Simulation summary

HSE12s run on Ti5In2Sb (space group I4/mmm), (100) surface, 6.2 Å film (remark: doubtful: it includes the strain energy of another functional's geometry) finished: surface energy σ = 1.62 J/m2
r2SCAN run on SrMg₂Rh₂ (space group P4/mbm, No. 127), (100) surface, film 3.9 angstroms in thickness finished: surface energy σ = 1.18 J/m2
MACE-MPA-0 (machine-learned potential) run on Nb4B2SnAs (space group P-6m2), (11-20) surface, 8.3 Å film finished: surface energy σ = 2.19 J/m2
HSE06 run on IrO₃ (space group R-3c, No. 167), (11-20) surface, film 12.0 angstroms in thickness (remark: doubtful: it includes the strain energy of another functional's geometry) finished: surface energy σ = 0.59 J/m2
LDA run on LaAgO (space group P4/nmm), (100) surface, 8.0 Å film (remark: doubtful: it includes the strain energy of another functional's geometry) finished: surface energy σ = 0.73 J/m2
PBEsol run on RbKBi₂O₄ (space group C2, No. 5), (100) surface, film 16.3 angstroms in thickness finished: surface energy σ = 0.42 J/m2
EAM (force field) run on Ti₂TaAl₉ (space group C2/m, No. 12), (100) surface, film 13.7 angstroms in thickness finished: surface energy σ = 0.87 J/m2
MACE-MPA-0+D3(BJ) (machine-learned potential) run on CuAlSeTe (space group Cc), (010) surface, 16.3 Å film finished: surface energy σ = 0.56 J/m2
r2SCAN+SOC run on PtAg (space group P4/nmm, No. 129), (110) surface, film 7.9 angstroms in thickness (remark: doubtful: it includes the strain energy of another functional's geometry) finished: surface energy σ = 1.51 J/m2
r2SCAN run on Y₆Ru₅Ag (space group Immm, No. 71), (001) surface, film 14.3 angstroms in thickness finished: surface energy σ = 1.74 J/m2
MS-PBEl run on CaV₂O₆ (space group C2/c, No. 15), (001) surface, film 11.1 angstroms in thickness (remark: doubtful: it includes the strain energy of another functional's geometry) finished: surface energy σ = 0.46 J/m2
BLYP run on LaFeCN (space group P4/nmm, No. 129), (100) surface, film 7.2 angstroms in thickness (remark: doubtful: it includes the strain energy of another functional's geometry) finished: surface energy σ = 1.43 J/m2